First-principles data

a free-standing (011) film of 8 cation layers cut from polar orthorhombic (Pca21) HfO2, polar axis c, with 3 × (O added as a peroxide) on each face per 37 Å² cell by r²SCAN+rVV10 (remark: not checked against measurements; includes the effect of the field from its faces' net charge) → surface excess energy per unit area relative to the parent crystal and gaseous O₂ at 0 K, averaged over both sides 2.642 J/m^2, relative energy ΔE taking the bulk m-phase (P21/c) and isolated O₂ at 0 K as zero 810.3 meV per cation
slab model of the orthorhombic Pca21 ZrO₂ (111) surface (free-standing, 6 cation layers), polar axis c, bare by r²SCAN+rVV10 (remark: not checked against measurements; includes the effect of the field from its faces' net charge) → surface excess energy per unit area relative to the parent crystal, averaged over both sides 1.619 J/m^2, energy measured from that of the bulk P21/c monoclinic structure 420.1 meV per cation